Simulation summary

[HSE06] sphene (CaTiSiO₅) (space group C2/c, No. 15): calculated band gap = 4.7 eV
[TM] GaPOTeSe₂ (space group P1, No. 1): hole conductivity effective mass (directional harmonic mean) = 0.956 m0
[r2SCAN+D3(BJ)] HgO (space group P3221) (remark: without LO-TO splitting): highest Γ-point phonon frequency = 592 cm⁻¹
[HISS] Pd₄InGaAl₄ (space group C2/m, No. 12), uniaxially strained by -3% along [001]: calculated band gap = 0.0 eV
[r2SCAN] HfTa₃C₂N₂ (space group P3m1, No. 156): heat of formation = -0.8 eV atom⁻¹
[MGGAC] InAl₃AsBi₃ (space group Amm2, No. 38), constrained to the InAl₃AsSb₃ lattice: calculated smallest direct gap = 0.907 eV
[PBEsol] Nb₂WMo₂ (space group I4/mmm, No. 139): intrinsic resistivity at 300 K = 5 micro-ohm cm
[HSE06] VMoN₂ (space group P312, No. 149): electronic density of states near the Fermi level (within about 0.4 eV) = 0.356 states/eV per atom